DFT results

Zr4GaSnN2 in P-6m2, neutral Zr interstitial, 32-atom cell
functional: HSE12s
density of states within about 0.4 eV of the Fermi level: 0.395 states/eV per atom

tantalum aluminum carbide Ta3Al2C in P4132, S incorporated on the C sublattice (S_{C}), site fraction 1/4
functional: r2SCAN+rVV10+SOC
substitution energy: 0.62 eV

thortveitite-type scandium digermanate, S incorporated on the O sublattice (S_{O}) (site 2 of 3), site fraction 1/21
functional: r2SCAN+rVV10
calculated widest gap near the Fermi level: 4.191 eV
calculated gap between filled and empty levels: 4.191 eV

GeSeTe in C2/m
functional: rVV10
bulk modulus: 29 GPa

stephanite (Ag5SbS4), Cd incorporated on the Sb sublattice (Cd_{Sb}), site fraction 1/4
functional: r2SCAN
substitution energy: 0.48 eV

titanium molybdenum carbide Ti3MoC3 in Cmcm, (001) slab, 10.7 Å thick
functional: HSE12s
calculated band gap: 0.00 eV

lanthanum silver oxide La3AgO6 in P2/m, Se incorporated on the O sublattice (Se_{O}) (next to 4 La), Se doping level: 16.7%
functional: r2SCAN
calculated widest gap near the Fermi level: 2.268 eV
calculated gap between filled and empty levels: 0.000 eV

SrLa2Ag6 in P6/mmm
functional: AM05
calculated band gap: 0.00 eV

tantalum cobalt sulfide Ta9Co2S6 in P-62m, Fe incorporated on the Co sublattice (Fe_{Co}), site fraction 1/4
functional: r2SCAN
substitution energy: 0.48 eV

intermetallic Rh8Cu in I4/mmm
functional: SevenNet-l3i5 (machine-learned potential)
lowest optical phonon at the zone centre (negative if imaginary): 110.5 cm⁻¹

dimagnesium silicate in Cmc21, Ti incorporated on the Si sublattice (Ti_{Si}), site fraction 1/10
functional: r2SCAN+D3(BJ)
substitution energy: -1.05 eV

In4Ga4S3Se5 in P3m1, neutral In vacancy (site 4 of 4), 48-atom cell, from the pure elements
functional: SevenNet-0+D3(BJ) (machine-learned potential)
formation energy: 2.48 eV

LaTi7Ni4 in I-4m2, middle pair
functional: r2SCAN
shortest distance between the two La atoms: 3.224 Å

intermetallic CrAl12 (001) surface in Im-3, 7.5 Å thick
functional: r2SCAN
magnetic moment: 0.15 μB/atom

CuMnFe4O8 in F-43m, neutral Cu-on-Fe antisite, 28-atom cell, from the pure elements
functional: r2SCAN+rVV10
remark: doubtful: it includes the strain energy of another functional's geometry
formation energy: 2.02 eV

nickel(II) tungstate (001) surface in P21/c, 7.5 Å thick
functional: PBEsol
largest spin moment on one atom: 1.515 μB

intermetallic Y3Ag3Ga8 in C2/m, Sc incorporated on the Y sublattice (Sc_{Y}) (17-fold site), site fraction 1/6
functional: PBEsol
substitution energy: 0.51 eV

copper(II) molybdate in Cmcm
functional: r2SCAN+rVV10
remark: doubtful
hole mass (harmonic mean over directions): 5.056 m_e

intermetallic Hf5Zn (110) surface in P4/mmm, 4.4 Å thick
functional: HSE03
work function: 4.10 eV

zirconium hafnium selenide ZrHf2Se in Cmcm
functional: r2SCAN
bulk modulus: 125 GPa

intermetallic BaZn2Al in R3m
functional: sX-LDA
calculated band gap: 0.00 eV

WMoC in Pca21
functional: r2SCAN
calculated band gap: 0.00 eV

hafnium palladium antimonide HfPdSb in Pnma, (010) slab, 10.9 Å thick
functional: BLYP
remark: doubtful: it includes the strain energy of another functional's geometry
surface energy: 0.48 J/m2

ZrSSe in Pmn21, Te incorporated on the S sublattice (Te_{S}) (site 2 of 2), Te doping level: 25%
functional: rVV10
calculated gap between filled and empty levels: 0.000 eV

intermetallic AuAg4 in R-3m
functional: PBEsol
formation energy: -0.02 eV/atom

V12Pt3As in Pmmm
functional: r2SCAN
remark: doubtful: the average over energy may be far from the value at the Fermi level itself, and can even change the other way
density of states within about 0.4 eV of the Fermi level: 1.040 states/eV per atom

intermetallic Ta2NbGa2 in P4/mbm
functional: SevenNet-l3i5 (machine-learned potential)
elastic constant C44: 84.24 GPa
Poisson's ratio (Hill average): 0.332
longitudinal speed of sound in a polycrystal: 4.868 km/s
transverse speed of sound in a polycrystal: 2.444 km/s
elastic Debye temperature: 318.0 K

Hf6O in C2/m, S substituting for O, 1 in 4
functional: PBEsol
substitution energy: 3.16 eV

SrAgTeF (100) surface in P4/nmm, 6.4 Å thick
functional: PBEsol
surface energy: 0.58 J/m2

InSiS3 in P-31m, two-dimensional crystal, layer number N = 1
functional: HSE06+D3
cleavage energy: 0.20 J/m2

chalcopyrite copper gallium selenide in I-42d, Na incorporated on the Cu sublattice (Na_{Cu}), site fraction 1/8
functional: DD-RSH-CAM
calculated widest gap near the Fermi level: 1.801 eV
calculated gap between filled and empty levels: 1.801 eV
measured: undoped CuGaSe2 (chalcopyrite, I-42d): band gap = 1.68 eV (300 K)

SnSi2Ge3C2 in Pmm2
functional: GFN1-xTB (tight binding)
remark: doubtful: the cell and its end members may not have kept one structure
energy of mixing from SnSi5C2 and SnGe5C2 in the Pmm2 structure: -96.21 meV/atom